First-principles data

MnCr2TeO8 (space group Cmmm), (100) surface, 9.5 Å film | DFT-PBEsol (remark: not the ground state) | net moment 0.61 μB/atom
CuBe3Se2Te2 (space group C2) | DFT (r2SCAN) | energy of formation -0.49 eV/atom
Mo3WS2Te6 (space group Imm2) | optB86b-vdW | theoretical widest gap near the Fermi level 0.581 eV | theoretical gap between filled and empty levels 0.581 eV
SiTe (space group Cmc2_1), freestanding sheet, 1 layer | HISS+SOC | electron affinity 3.65 eV
In3AgPt2Y3 (space group P-62m), (10-10) face, 13.3 Å film | WC (remark: doubtful: it includes the strain energy of another functional's geometry) | surface energy 1.47 J/m2
GaAgSr2 (space group Amm2), (010) face, 9.1 Å film | MS0 | work function 2.77 eV
GeS2 (space group I-42d), Te incorporated on the S sublattice, 12.5% Te | HISS | theoretical widest gap near the Fermi level 3.121 eV | theoretical gap between filled and empty levels 3.121 eV; vs observed: undoped GeS2 (amorphous, glass): optical gap 3.2 eV (approximate)
SnSrO3 (space group Imma), Ba incorporated on the Sr sublattice, 1 in 6 | DSH | theoretical widest gap near the Fermi level 4.430 eV | theoretical gap between filled and empty levels 4.430 eV; vs observed: undoped SnSrO3 (Pnma): band gap 4.16 eV
NaScBi2O6 (space group R3) | WC (remark: doubtful: it includes the strain energy of another functional's geometry) | energy of formation -1.80 eV/atom
Al4RhY2Ge2 (space group I4/mmm), (101) face, 8.1 Å film | HISS | theoretical band gap 0.00 eV
CsScCdBr6 (space group P312) | DFT-PBEsol (remark: doubtful) | mean electron mass 1.06 m_e
ZnNbF6 (space group P312), (11-20) surface, 7.5 Å film | hybrid DFT (HSE06) | work function 5.29 eV
Fe2MnScC (space group P4/mmm) | PBEsol+DMFT | largest lasting moment of a d shell in the paramagnet 1.428 μB | largest instantaneous moment of a d shell 2.292 μB | mass enhancement of the quasiparticles 2.655
Y2TeSe (space group P6_3/mmc), (11-20) face, 8.2 Å film | hybrid DFT (HSE06) | work function 2.97 eV
Ru2LaB2 (space group Fddd), (010) face, 6.8 Å film | HSE03 | density of states within about 0.2 eV of the Fermi level 0.546 states/eV per atom
Al2Pd4YCa (space group P-6m2), (11-20) face, 8.6 Å film | DFT (r2SCAN) | mean distance to the nearest neighbour 2.628 Å | distance between the film's outermost nuclei 6.616 Å | shortest distance between two atoms 2.508 Å
Au2RhSc (space group I4/mmm), Zr incorporated on the Sc sublattice, 1 in 9 | SOGGA (remark: doubtful: it includes the strain energy of another functional's geometry) | substitution energy -0.24 eV
Al5Ag3 (space group P-4m2), Zn incorporated on the Ag sublattice (next to 4 Ag and 8 Al), 1 in 12 | PET-OMat-S (machine-learned potential) | substitution energy 0.18 eV
NiIr2O6 (space group P4_2/mnm), (101) face, 8.0 Å film | BEEF-vdW (remark: doubtful) | work function 6.53 eV
Nb2Ir2In (space group P4/mbm), (100) surface, 11.5 Å film | MGGAC | work function 4.25 eV
InB5P3As3 (space group Cm), neutral missing B atom (site 2 of 5), 36-atom cell | DFT (LDA) | density of states within about 0.4 eV of the Fermi level 0.102 states/eV per atom
RuAsSe (space group P2_1/c) | PET-OMat-S (machine-learned potential) | energy of formation -0.40 eV/atom
Al3CuNb2 (space group R-3m), Pb incorporated on the Al sublattice, 1 in 12 | DFT (r2SCAN) | lattice constant a 5.180 Å | lattice constant c 11.96 Å | mean distance from the doped site to its 6 nearest neighbours 2.664 Å | change in volume per atom 2.664 %
PdIrGe (space group P4/nmm), (100) face, 9.6 Å film | DFT-PBEsol | density of states within about 0.2 eV of the Fermi level 0.624 states/eV per atom